First-principles data

r2SCAN on HSE06 geometries gives vanadium incorporated on the Ti sublattice in rutile (titanium dioxide) (charge -1, spin 1, about D2h symmetry, nucleus: Ti with 6 O at 1.93 to 2.00 Å, 3.57 Å from the atom with the most spin, mean of 4 alike) (remark: hardly checked against measurements for such a metal; in a test radical the isotropic part was over 25% off the all-electron value) an isotropic hyperfine parameter a for ⁴⁷Ti of -0.49 MHz and a ⁴⁷Ti anisotropic hyperfine coupling b (A∥ = a + 2b) of -0.18 MHz.